First-principles data

With HLE17, we obtain for SrPbAlTaO6 (F-43m, no. 216) (remark: doubtful) a hole mass (harmonic mean over directions) of 1.541 m_e. With r²SCAN, we obtain for CsRb2Na3Sb2 (R-3m, no. 166) (remark: doubtful) a hole mass (harmonic mean over directions) of 1.154 m_e.